Calculated properties

crystal, case, theory, remark, result
clean Rh(111), "Cl atom (in Cl2Ti; bonded to Ti, and to Rh of the surface; one of 2 alike) of the adsorbed product of the step TiCl3* → TiCl2* + Cl* (earlier: TiCl4 dissociates at its bond to Cl), adsorbate coverage of 1.01 per nm²", RPBE ΔSCF on r2SCAN+rVV10 geometries, not checked against measurements; the product may have lower forms, "core-level Cl 2p3/2 binding-energy shift (relative to Cl bonded to Ti in gaseous TiCl4, after adding the adsorbate-free surface's work function) -2.49 eV"
"bare, unpassivated (10-10) GaN", "Cl atom (bonded to Si; Cl-Si 2.03 Å) of intact adsorbed Si2Cl6, adsorbate coverage of 1.01 per nm²", PBEsol ΔSCF on r2SCAN+rVV10 geometries, "not checked against measurements; partly dissociated, with a bond stretched by over 18%; at best metastable, as a reacted form is lower", core-level Cl 2p3/2 binding-energy shift (relative to Cl bonded to Si in gaseous Si2Cl6) -1.19 eV
α-cristobalite SiO₂(101) surface with 2.4 OSi(CH3)3 and 2.4 OH groups per nm², "Cl atom (bonded to Nb; Cl-Nb 2.27 Å) of intact adsorbed NbCl5, adsorbate coverage of 0.61 per nm²", PBEsol ΔSCF on r2SCAN+rVV10 geometries, not checked against measurements; one of several forms of this termination, "core-level Cl 2p3/2 binding-energy shift (relative to Cl bonded to Nb in gaseous NbCl5, a mean over 5 such atoms) -1.33 eV"
hydroxylated (-111) surface of monoclinic HfO₂ with 2.3 terminal and 2.3 bridging OH groups per nm², "Cl atom (bonded to Nb, and to Hf of the surface; Cl-Nb 2.51 Å, Cl-surface Hf 2.61 Å) of intact adsorbed NbCl5, adsorbate coverage of 0.76 per nm²", PBEsol ΔSCF on r2SCAN+rVV10 geometries, not checked against measurements; a bond of the surface opens, "core-level Cl 2p3/2 binding-energy shift (relative to Cl bonded to Nb in gaseous NbCl5, a mean over 5 such atoms) -1.77 eV"
OH-terminated anatase TiO₂(001) (4.7 terminal OH nm⁻²), "Cl atom (bonded to Si, and to Ti of the surface; accepting an H bond from O; one of 2 alike) of intact adsorbed Si(nPr)Cl3, adsorbate coverage of 0.78 per nm²", HSE06 ΔSCF on r2SCAN+rVV10 geometries, not checked against measurements; the real surface's full reconstruction is left out, core-level Cl 2p3/2 binding-energy shift (relative to Cl bonded to Si in gaseous Si(nPr)Cl3) -1.64 eV
"bare NiSi(010), in the setting Pnma, whose b is the shortest axis", "Cl atom (bonded to Ge, and to Si of the surface) of intact adsorbed GeCl4, coverage 0.89 per nm²", RPBE ΔSCF on r2SCAN+rVV10 geometries, "not checked against measurements; the thin slab distorts; the surface is metastable, as it has a lower form; partly dissociated, with a bond stretched by over 18%; at best metastable, as a reacted form is lower", "core-level Cl 2p3/2 binding-energy shift (relative to Cl bonded to Ge in gaseous GeCl4, after adding the adsorbate-free surface's work function) -2.78 eV"
"bare CoSi2(111), ending in a Si-Co-Si trilayer", "Cl atom (bonded to Mo, and to Si of the surface; one of 2 alike) of intact adsorbed MoCl5, coverage 0.91 per nm²", PBEsol ΔSCF on r2SCAN+rVV10 geometries, "not checked against measurements; at best metastable, as a reacted form is lower", "core-level Cl 2p3/2 binding-energy shift (relative to Cl bonded to H in gaseous HCl, after adding the adsorbate-free surface's work function) -3.22 eV"
surface-hydroxylated bixbyite-structured In₂O₃(111) bearing 3.4 bridge-bonded OH per nm², "Cl atom (in Cl5Si2; bonded to Si; accepting an H bond from O) of the adsorbed product of the step O-H* + Si2Cl6 → O-Si(SiCl3)Cl2* + HCl (SiCl3 = trichlorosilyl), adsorbate coverage of 0.56 per nm²", HSE06 ΔSCF on r2SCAN+rVV10 geometries, not checked against measurements; the product may have lower forms, core-level Cl 2p3/2 binding-energy shift (relative to Cl bonded to Si in gaseous Si2Cl6) -3.88 eV
bare Si(100) slab with p(2×2) dimer buckling, "Cl atom (in Cl3Mo; bonded to Mo) of reacted MoCl5 (split into Cl3Mo (on Si) and 2 × Cl (on Si)), adsorbate coverage of 0.85 per nm²", r2SCAN ΔSCF on r2SCAN+rVV10 geometries, not checked against measurements; other products may be lower, core-level Cl 2p3/2 binding-energy shift (relative to Cl bonded to H in gaseous HCl) -4.46 eV; initial-state part of the Cl 2p3/2 shift (relative to Cl bonded to H in gaseous HCl) -0.69 eV; final-state (screening) part of the Cl 2p3/2 shift (relative to Cl bonded to H in gaseous HCl) -3.77 eV
"AlN(10-10), with one NH2 on each top Al and one H on each top N", "Cl atom (bonded to Si; one of 2 alike) of intact adsorbed SiCl4, coverage 1.08 per nm²", PBEsol ΔSCF on r2SCAN+rVV10 geometries, not checked against measurements, core-level Cl 2p3/2 binding-energy shift (relative to Cl bonded to Si in gaseous SiCl4) -4.53 eV
clean α-Al₂O₃(0001), "Cl atom (in Cl4Nb; bonded to Nb; one of 2 alike) of reacted NbCl5 (split into Cl4Nb (on Al and O) and Cl (on Al)), adsorbate coverage of 0.73 per nm²", HSE06 ΔSCF on r2SCAN+rVV10 geometries, not checked against measurements; other products may be lower, "core-level Cl 2p3/2 binding-energy shift (relative to Cl bonded to Nb in gaseous NbCl5, a mean over 5 such atoms) -2.24 eV"
"fluorinated wurtzite ZnO(10-10), with 11.9 F per nm²", "Cl atom (in Cl4Ta; bonded to Ta; one of 2 alike) of reacted TaCl5 (split into Cl4Ta (on F, O and Zn) and Cl (on Zn)), coverage 0.75 per nm²", HSE06 ΔSCF on r2SCAN+rVV10 geometries, "not checked against measurements; the surface is metastable, as it has a lower form; other products may be lower", "core-level Cl 2p3/2 binding-energy shift (relative to Cl bonded to Ta in gaseous TaCl5, a mean over 5 such atoms) -0.03 eV"
clean Co(0001), "Cl atom (in ClHSi; bonded to Si) of reacted SiH3Cl (split into ClH2Si (on Co) and H (on Co)), adsorbate coverage of 1.19 per nm²", RPBE ΔSCF on r2SCAN+rVV10 geometries, not checked against measurements; other products may be lower, "core-level Cl 2p3/2 binding-energy shift (relative to Cl bonded to Si in gaseous SiH3Cl, after adding the adsorbate-free surface's work function) -2.01 eV"
clean W(110), "Cl atom (bonded to 3 W of the surface; one of 3 alike) of reacted NbCl5 (split into Cl2Nb (on W) and 3 × Cl (on W)), adsorbate coverage of 0.88 per nm²", PBEsol ΔSCF on r2SCAN+rVV10 geometries, not checked against measurements; other products may be lower, "core-level Cl 2p3/2 binding-energy shift (relative to Cl bonded to Nb in gaseous NbCl5, a mean over 5 such atoms, after adding the adsorbate-free surface's work function) -1.38 eV"